DFT results

[r2SCAN] InGaZnO4 quenched into the amorphous state at 3 K ps⁻¹, O atom (bonded to 1 In, 1 Ga and 1 Zn; 3.83 Å from the defect) at an O vacancy holding one H (charge -1; as H on metal; the missing O was bonded to 1 In, 1 Ga and 2 Zn; nearest metals Ga at 1.2 Å, Ga at 1.7 Å, Ga at 2.8 Å, Zn at 3.0 Å and In at 3.3 Å) (remark: not checked against measurements; a learned potential made the glass; it may ionize in a larger cell; metals trap two of the electrons, and in HSE06 such forms are almost never as stable as charge +1; without the cell's charged background, about 0.2 eV higher per unit of positive charge; with the core hole its sign may differ): O 1s binding energy shift without final-state effects, relative to the O average in the defect-free film = -0.26 eV, initial-state contribution to the O 1s binding energy shift, referenced to the same atom with no defect present = 0.10 eV
[r2SCAN] amorphous multicomponent oxide with In, Ga and Zn cations in a mole ratio of 1:3:2, O atom (bonded to 2 Ga and 1 Zn; 2.87 Å from the defect) at an O vacancy (charge 0; the missing O was bonded to 1 Ga and 3 Zn; nearest metals Zn at 1.4 Å, Ga at 1.6 Å, Zn at 2.0 Å, Zn at 2.0 Å and Ga at 3.1 Å) (remark: not checked against measurements; a learned potential made the glass; with the core hole its sign may differ): O 1s binding energy shift without final-state effects, relative to the O average in the defect-free film = 0.10 eV, initial-state contribution to the O 1s binding energy shift, referenced to the same atom with no defect present = 0.01 eV
[r2SCAN] amorphous multicomponent oxide with In, Ga and Zn cations in a mole ratio of 1:2:1, O atom (bonded to 1 Ga and 3 Zn; 3.54 Å from the defect) at an O vacancy holding one H (charge -1; as H on metal; the missing O was bonded to 1 In, 1 Ga and 1 Zn; nearest metals Ga at 1.7 Å, In at 2.1 Å, Zn at 2.5 Å, Ga at 2.9 Å and Ga at 3.1 Å) (remark: not checked against measurements; a learned potential made the glass; it may ionize in a larger cell; metals trap two of the electrons, and in HSE06 such forms are almost never as stable as charge +1; without the cell's charged background, about 0.2 eV higher per unit of positive charge; with the core hole its sign may differ): O 1s binding energy shift without final-state effects, relative to the O average in the defect-free film = 0.47 eV, initial-state contribution to the O 1s binding energy shift, referenced to the same atom with no defect present = 0.14 eV
[r2SCAN] amorphous In-Ga-Zn oxide (In:Ga:Zn = 10:1:1), O atom (bonded to 3 In; 3.36 Å from the defect) at an O vacancy holding one H (charge -1; as H on metal; the missing O was bonded to 3 In and 1 Zn; nearest metals In at 1.7 Å, In at 2.0 Å, In at 2.3 Å, In at 3.5 Å and In at 3.9 Å) (remark: not checked against measurements; a learned potential made the glass; it may ionize in a larger cell; metals trap two of the electrons, and in HSE06 such forms are almost never as stable as charge +1; without the cell's charged background, about 0.2 eV higher per unit of positive charge; with the core hole its sign may differ): O 1s binding energy shift without final-state effects, relative to the O average in the defect-free film = -0.28 eV, initial-state contribution to the O 1s binding energy shift, referenced to the same atom with no defect present = -0.05 eV
[r2SCAN] amorphous indium-gallium oxide (1:5 In:Ga), O atom (bonded to 1 In and 2 Ga; 3.21 Å from the defect) at an O vacancy holding one H (charge -1; as H on metal; the missing O was bonded to 1 In and 2 Ga; nearest metals Ga at 1.9 Å, In at 2.0 Å, Ga at 2.4 Å, Ga at 3.4 Å and Ga at 3.6 Å) (remark: not checked against measurements; a learned potential made the glass; metals trap two of the electrons, and in HSE06 such forms are almost never as stable as charge +1; without the cell's charged background, about 0.2 eV higher per unit of positive charge; with the core hole its sign may differ): O 1s binding energy shift without final-state effects, relative to the O average in the defect-free film = 0.54 eV, initial-state contribution to the O 1s binding energy shift, referenced to the same atom with no defect present = -0.06 eV
[r2SCAN] amorphous multicomponent oxide with In, Ga and Zn cations in a mole ratio of 1:1:2, O atom (bonded to 2 Ga and 1 Zn; 2.99 Å from the defect) at an O vacancy holding one H (charge +1; as H on metal; the missing O was bonded to 2 Ga and 1 Zn; nearest metals Ga at 1.8 Å, Ga at 2.1 Å, Ga at 3.2 Å, Zn at 3.4 Å and Zn at 3.4 Å) (remark: not checked against measurements; a learned potential made the glass; includes a lasting rearrangement of the glass; without the cell's charged background, about 0.2 eV higher per unit of positive charge; with the core hole its sign may differ): O 1s binding energy shift without final-state effects, relative to the O average in the defect-free film = 0.69 eV, initial-state contribution to the O 1s binding energy shift, referenced to the same atom with no defect present = 0.18 eV
[r2SCAN] amorphous multicomponent oxide with In, Ga and Zn cations in a mole ratio of 5:1:3, O atom (bonded to 2 In and 1 Ga; 3.35 Å from the defect) at interstitial H (charge -1; as a hydroxyl; nearest metals Zn at 2.4 Å, Ga at 2.5 Å, In at 2.6 Å, In at 2.7 Å and In at 2.8 Å) (remark: not checked against measurements; a learned potential made the glass; metals trap two of the electrons, and in HSE06 such forms are almost never as stable as charge +1; without the cell's charged background, about 0.2 eV higher per unit of positive charge; with the core hole its sign may differ): O 1s binding energy shift without final-state effects, relative to the O average in the defect-free film = 0.01 eV, initial-state contribution to the O 1s binding energy shift, referenced to the same atom with no defect present = 0.03 eV
[r2SCAN] amorphous In-Ga-Zn oxide (In:Ga:Zn = 2:2:1), O atom (bonded to 2 In and 1 Ga; 3.92 Å from the defect) at interstitial H (charge -1; as H on metal; nearest metals In at 1.9 Å, In at 2.0 Å, Zn at 2.5 Å, Ga at 2.7 Å and Zn at 3.1 Å) (remark: not checked against measurements; a learned potential made the glass; usually not the lowest form at this charge; includes a lasting rearrangement of the glass; without the cell's charged background, about 0.2 eV higher per unit of positive charge; with the core hole its sign may differ): O 1s binding energy shift without final-state effects, relative to the O average in the defect-free film = 0.40 eV, initial-state contribution to the O 1s binding energy shift, referenced to the same atom with no defect present = 0.21 eV
[r2SCAN] amorphous In-Zn oxide (In:Zn = 1:3), O atom (bonded to 2 In and 2 Zn; 3.51 Å from the defect) at interstitial H (charge -1; as H on metal; nearest metals Zn at 1.7 Å, Zn at 1.8 Å, In at 2.7 Å, Zn at 2.7 Å and Zn at 2.9 Å) (remark: not checked against measurements; a learned potential made the glass; usually not the lowest form at this charge; without the cell's charged background, about 0.2 eV higher per unit of positive charge; with the core hole its sign may differ): O 1s binding energy shift without final-state effects, relative to the O average in the defect-free film = 0.20 eV, initial-state contribution to the O 1s binding energy shift, referenced to the same atom with no defect present = -0.25 eV
[r2SCAN] amorphous multicomponent oxide with In, Ga and Zn cations in a mole ratio of 2:1:2, O atom (bonded to 2 In, 1 Ga and 1 Zn; 2.67 Å from the defect) at an O vacancy holding one H (charge -1; as H on metal; the missing O was bonded to 2 Ga and 1 Zn; nearest metals Zn at 1.7 Å, Ga at 1.8 Å, Ga at 2.6 Å, Zn at 2.9 Å and In at 3.2 Å) (remark: not checked against measurements; a learned potential made the glass; it may ionize in a larger cell; metals trap two of the electrons, and in HSE06 such forms are almost never as stable as charge +1; includes a lasting rearrangement of the glass; without the cell's charged background, about 0.2 eV higher per unit of positive charge; with the core hole its sign may differ): O 1s binding energy shift without final-state effects, relative to the O average in the defect-free film = 0.18 eV, initial-state contribution to the O 1s binding energy shift, referenced to the same atom with no defect present = -0.07 eV
[r2SCAN] amorphous multicomponent oxide with In, Ga and Zn cations in a mole ratio of 2:1:1, O atom (bonded to 1 Ga and 3 Zn; 2.86 Å from the defect) at an O vacancy holding one H (charge +1; as H on metal; the missing O was bonded to 2 Ga and 1 Zn; nearest metals Ga at 1.9 Å, Zn at 1.9 Å, Ga at 2.4 Å, Ga at 2.4 Å and Ga at 3.4 Å) (remark: not checked against measurements; a learned potential made the glass; without the cell's charged background, about 0.2 eV higher per unit of positive charge; with the core hole its sign may differ): O 1s binding energy shift without final-state effects, relative to the O average in the defect-free film = 0.78 eV, initial-state contribution to the O 1s binding energy shift, referenced to the same atom with no defect present = 0.24 eV
[r2SCAN] non-crystalline In2O3, O atom (bonded to 3 In; 2.47 Å from the defect) at an O vacancy (charge 0; the missing O was bonded to 4 In; nearest metals In at 1.6 Å, In at 1.8 Å, In at 2.2 Å, In at 2.5 Å and In at 3.6 Å) (remark: not checked against measurements; a learned potential made the glass; with the core hole its sign may differ): O 1s binding energy shift without final-state effects, relative to the O average in the defect-free film = -0.18 eV, initial-state contribution to the O 1s binding energy shift, referenced to the same atom with no defect present = 0.23 eV
[r2SCAN] amorphous In-Zn oxide (In:Zn = 2:1), O atom (bonded to 3 In and 1 Zn; to 2 In and 1 Zn without the defect; 2.87 Å from the defect) at an O vacancy (charge +2; the missing O was bonded to 3 In and 1 Zn; nearest metals Zn at 1.9 Å, In at 2.1 Å, In at 2.4 Å, In at 2.9 Å and In at 3.3 Å) (remark: not checked against measurements; a learned potential made the glass; includes a lasting rearrangement of the glass; without the cell's charged background, about 0.2 eV higher per unit of positive charge; with the core hole its sign may differ): O 1s binding energy shift without final-state effects, relative to the O average in the defect-free film = 0.37 eV, initial-state contribution to the O 1s binding energy shift, referenced to the same atom with no defect present = 0.30 eV
[r2SCAN] amorphous indium-gallium oxide (2:1 In:Ga), O atom (bonded to 2 In and 2 Ga; to 1 In and 2 Ga without the defect; 2.85 Å from the defect) at an O vacancy holding one H (charge -1; as H on metal; the missing O was bonded to 2 In and 1 Ga; nearest metals In at 1.4 Å, In at 1.9 Å, Ga at 2.2 Å, In at 3.4 Å and In at 3.4 Å) (remark: not checked against measurements; a learned potential made the glass; metals trap two of the electrons, and in HSE06 such forms are almost never as stable as charge +1; without the cell's charged background, about 0.2 eV higher per unit of positive charge; with the core hole its sign may differ): O 1s binding energy shift without final-state effects, relative to the O average in the defect-free film = -0.30 eV, initial-state contribution to the O 1s binding energy shift, referenced to the same atom with no defect present = 0.27 eV
[r2SCAN] amorphous In-Zn oxide (In:Zn = 5:1), O atom (bonded to 3 In and 1 Zn; 3.81 Å from the defect) at interstitial H (charge +1; as a hydroxyl; nearest metals In at 2.4 Å, In at 2.5 Å, In at 2.6 Å, In at 2.8 Å and In at 3.3 Å) (remark: not checked against measurements; a learned potential made the glass; without the cell's charged background, about 0.2 eV higher per unit of positive charge; with the core hole its sign may differ): O 1s binding energy shift without final-state effects, relative to the O average in the defect-free film = -0.15 eV, initial-state contribution to the O 1s binding energy shift, referenced to the same atom with no defect present = 0.05 eV
[r2SCAN] non-crystalline Ga2O3, O atom (bonded to 3 Ga; 3.15 Å from the defect) at an O vacancy holding two H (charge 0; as two H on metals; the missing O was bonded to 3 Ga; nearest metals Ga at 1.7 Å, Ga at 1.9 Å, Ga at 2.1 Å, Ga at 2.9 Å and Ga at 3.2 Å) (remark: not checked against measurements; a learned potential made the glass; with the core hole its sign may differ): O 1s binding energy shift without final-state effects, relative to the O average in the defect-free film = 0.97 eV, initial-state contribution to the O 1s binding energy shift, referenced to the same atom with no defect present = 0.06 eV